With r²SCAN, we obtain for orthorhombic YB3O6(100) surface in Ibam (terminated by 2 O over B, from the bulk band edges) an electron affinity (EA) of 1.33 eV.
Calculations on monoclinic AuSbTe(110) surface in C2/c (terminated by AuTe over Sb, from the bulk band edges) with HSE yield an electron affinity (EA) of 4.49 eV.
With r2SCAN+U+rVV10, we obtain for monoclinic Fe(BF4)2(100) surface in C2/m (terminated by a half-occupied layer of F over B, a half-occupied layer of F and 2 F, from the bulk band edges) an electron affinity (EA) of 5.02 eV.
With r²SCAN, we obtain for the (10-10) surface of Pr4NS3Cl3 in P63mc (ending in S over 2 Cl, from the bulk band edges) (remark: 4f levels left out) an electron affinity (EA) of 2.71 eV.
Calculations on the (11-20) facet of rhombohedral La6IrO12 (lanthanum iridium oxide) in R-3 (terminated by La over O, from the bulk band edges) with r²SCAN yield an electron affinity (EA) of 2.50 eV.
With HSE, we obtain for the (001) facet of monoclinic Sr3ZnCoO6 (strontium zinc cobalt oxide) in C2/c (terminated by Sr over O, from the bulk band edges) an electron affinity (EA) of 2.11 eV.
Calculations on monoclinic CoGeO3(001) surface (terminated by O over O, O and Ge, from the bulk band edges) with r2SCAN+U yield an electron affinity (EA) of 4.69 eV.
With HSE, we obtain for monoclinic Cu2Ga2Te3Se(11-1) surface in C2 (terminated by CuGaTeSe over GaTe, from the bulk band edges) an electron affinity (EA) of 3.95 eV.
Calculations on the (001) surface of SnP2O7 in P-1 (ending in O over PO, from the bulk band edges) with r²SCAN yield an electron affinity (EA) of 3.59 eV.
Calculations on tetragonal intermetallic RuIn3(111) surface in P42/mnm (terminated by In over 2 In, from the bulk band edges) with r²SCAN yield an electron affinity (EA) of 4.01 eV.
With HSE, we obtain for monoclinic GdB3O6(10-1) surface in C2/c (terminated by 2 O over B, from the bulk band edges) an electron affinity (EA) of 0.59 eV.
Calculations on the (130) surface of BaCaMnTe3 in Cmcm (ending in Mn over Ba, from the bulk band edges) with HSE yield an electron affinity (EA) of 2.63 eV.
Calculations on the (001) facet of monoclinic AgCoF5 (silver cobalt fluoride) in C2/c (terminated by a half-occupied layer of F over F and F, from the bulk band edges) with r2SCAN+U yield an electron affinity (EA) of 7.60 eV.
Calculations on the (100) facet of monoclinic BiInS (bismuth indium sulfide) in C2/m (terminated by S over Bi, from the bulk band edges) with r2SCAN+rVV10 yield an electron affinity (EA) of 4.14 eV.
Calculations on the (001) facet of wilhelmkleinite (ZnFe2(AsO4)2(OH)2) (terminated by O over a half-occupied layer of Fe2O2 and AsO, from the bulk band edges) with r2SCAN+U yield an electron affinity (EA) of 4.35 eV.
With HSE, we obtain for monoclinic Be2Sn2As3P(11-1) surface in C2 (terminated by As over Be, from the bulk band edges) an electron affinity (EA) of 3.89 eV.
With HSE, we obtain for tetragonal Sb2O(SO4)2(001) surface in P41212 (terminated by O over SbO, from the bulk band edges) an electron affinity (EA) of 2.08 eV.
Calculations on H-type La2Si2O7(100) surface (terminated by O over Si, O, LaO, La, 6 O, LaSi, 2 Si and O, from the bulk band edges) with HSE yield an electron affinity (EA) of 1.37 eV.
Calculations on the (110) facet of cubic In7AlP8 (indium aluminum phosphide) in F-43m (terminated by P over In4P2, from the bulk band edges) with r2SCAN+rVV10 yield an electron affinity (EA) of 4.10 eV.
With r2SCAN+rVV10, we obtain for tetragonal Cu3In3SiSe8(102) surface in P-4 (terminated by Se over Cu and In2Se3, from the bulk band edges) an electron affinity (EA) of 4.79 eV.
With r²SCAN, we obtain for the (331) facet of cubic Cs2PtH6 (cesium platinum hydride) in Fm-3m (terminated by 2 H over Cs, from the bulk band edges) an electron affinity (EA) of 1.31 eV.
With HSE, we obtain for the (001) facet of tetragonal LiBeAs (lithium beryllium arsenide) in P4/nmm (terminated by Li over As, from the bulk band edges) an electron affinity (EA) of 1.81 eV.
Calculations on tetragonal Zn2SnGeP4(001) surface in I-4 (terminated by a half-occupied layer of ZnSn over 2 P, from the bulk band edges) with r²SCAN yield an electron affinity (EA) of 3.31 eV.
With HSE, we obtain for monoclinic Ag2CdSnSe3S(11-2) surface in Cm (terminated by Ag over S, from the bulk band edges) an electron affinity (EA) of 5.15 eV.